Calculated properties

With PBE+D3(BJ), we obtain for palladium thiophosphate (P-3m1) (+3% axial strain along [1-100] at fixed cross-section) a static dielectric constant ε_0 of 7.8.